DFT results

r²SCAN run on NASICON-type O12P3RbSn2 finished: calculated E_gap = 4.54 eV
r2SCAN+rVV10 run on ordered Mg0.5Zn0.5Te [#26] finished: incompressibility = 44 GPa
r²SCAN run on Si3Sr4Zn [#25] finished: plasma energy = 1.84 eV, RMS Fermi velocity = 3.32 ×10⁵ m/s, ρλ = 56.0 ×10⁻¹⁶ Ω m², ħω_p,min = 0.41 eV, maximum plasma frequency = 2.38 eV, ρλ product along the best axis = 36.1 ×10⁻¹⁶ Ω m²
r²SCAN run on Mn3Mo3N [#227] finished: magnetization = 0.32 T, DOS spin polarization at EF = 20 %
r²SCAN run on IrRu4Sc5 [#123] finished: dip position in the reflection spectrum = 630 nm, reflectivity at the dip wavelength = 34 %
r²SCAN run on Y2CuSi3 [Imm2] finished: main component Vzz of the EFG tensor at Cu = -1.12 ×10²¹ V/m², copper electric field gradient (EFG) asymmetry parameter = 0.25, magnitude of the Cu quadrupole coupling constant = 5.98 MHz, max. NQR freq. (Cu) = 3.02 MHz
r²SCAN run on indium titanate [#63] finished: B = 169 GPa
r²SCAN run on AgPd2Te3 [P-3m1] finished: imaginary part of the interband dielectric function at 0.5 eV = 29, imaginary part of the interband dielectric function at 0.75 eV = 32, imaginary part of the interband dielectric function at 1 eV = 31, imaginary part of the interband dielectric function at 1.25 eV = 34, imaginary part of the interband dielectric function at 1.5 eV = 34, imaginary part of the interband dielectric function at 2 eV = 26
r²SCAN run on CoDy2Si2 [#12] finished: nearest-neighbour Co–Si distance = 2.33 Å, nearest-neighbour Dy–Si distance = 2.88 Å
r²SCAN run on La2MnN3 [Immm] finished: magnitude of the Mn quadrupole coupling constant = 110 MHz, max. NQR freq. (Mn) = 33.1 MHz
r²SCAN run on Mo4VW4 [#69] finished: real part ε1 of the complex permittivity for 633 nm light = -0.46, ε2 at 633 nm = 26
HSE06 run on Br5CaK2Na [#36] finished: calculated E_gap = 5.44 eV
r2SCAN+rVV10 run on PuS2Br2 [C2/m] finished: hole effective mass at 4° from the c* axis = 4.3 m₀, hole effective mass at 4° from the a axis = 10 m₀, hole effective mass along the b axis = 19 m₀
r²SCAN run on IrInSb [F-43m] finished: real part ε1 of the complex permittivity for 633 nm light = -1.4, ε2 at 633 nm = 13
r²SCAN run on Sr2MgGa3Al4 [P-4m2] finished: nearest-neighbour Ga–Al distance = 2.56 Å, nearest-neighbour Mg–Al distance = 2.72 Å, nearest-neighbour Sr–Ga distance = 3.36 Å
r2SCAN+rVV10 run on Bi3Te2S2 [C2/m] finished: V/N = 32.1 Å³ per atom